Computed values

compound & space group & method & result \\
\hline
Ba-Mg-Au-Sn compound BaMg$_{2}$Au$_{2}$Sn$_{2}$ & R$\bar{3}$m & r²SCAN & Mg quadrupolar coupling magnitude 4.59 MHz; highest-frequency Mg NQR line 1.38 MHz; principal EFG component V$_{zz}$ at the Sn site -4.99 ×10²¹ V/m²; quadrupole asymmetry parameter for tin 0.00 \\
niobium chromium boride (NbCrB$_{4}$) & P6/mmm & r²SCAN & Cr quadrupolar coupling magnitude 11.1 MHz; highest-frequency Cr NQR line 5.57 MHz; principal EFG component V$_{zz}$ at the B site 0.36 ×10²¹ V/m²; quadrupole asymmetry parameter for boron 0.00; B quadrupolar coupling magnitude 0.357 MHz; highest-frequency B NQR line 0.179 MHz \\
TiTaZn & Cmme & r²SCAN & Ta quadrupolar coupling magnitude 1103 MHz; highest-frequency Ta NQR line 236 MHz; principal EFG component V$_{zz}$ at the Zn site -3.29 ×10²¹ V/m²; quadrupole asymmetry parameter for zinc 0.33; Zn quadrupolar coupling magnitude 9.71 MHz; highest-frequency Zn NQR line 2.85 MHz \\
C$_{10}$H$_{24}$CoN$_{2}$O$_{16}$S$_{2}$ & P$\bar{1}$ & r2SCAN+U+rVV10 & Co quadrupolar coupling magnitude 87.4 MHz; highest-frequency Co NQR line 16.7 MHz; principal EFG component V$_{zz}$ at the S site -0.77 ×10²¹ V/m²; quadrupole asymmetry parameter for sulfur 0.84; S quadrupolar coupling magnitude 1.29 MHz; highest-frequency S NQR line 0.715 MHz \\